{"formula": "Pt2SnZrS8", "sg": "#156", "xc": "r2SCAN0", "calculated largest energy gap near the Fermi level [eV]": 1.683, "calculated energy separation between the highest filled and lowest empty states [eV]": 1.683}